formula & space group & method & volume [Å³/atom] \\
\hline
PdNi2P & No. 63 & DFT (r2SCAN) & 11.8 \\
SrHSeI & P63mc & r²SCAN+rVV10 & 31.3 \\
CaGa2 & P63/mmc & DFT (r2SCAN) & 21.0 \\
ZrCa2NaF8 & No. 123 & DFT (r2SCAN) & 12.8 \\
CeLi2Se3 & No. 65 & r²SCAN+rVV10 & 24.7 \\
AlMgLiF6 & No. 163 & DFT (r2SCAN) & 9.8 \\
Ra3CeNiO6 & R-3c & DFT (r2SCAN) & 17.3 \\
CsPb2FeO6 & C2/m & r²SCAN+rVV10 & 19.4 \\
HgCuCsSe2 & No. 119 & r²SCAN+rVV10 & 26.6 \\
Hg4NaSb3 & No. 166 & DFT-PBE & 32.0 \\
Al2BaSe4 & No. 97 & r²SCAN+rVV10 & 28.5 \\
Mn2KCl6 & No. 121 & r²SCAN+U & 25.4 \\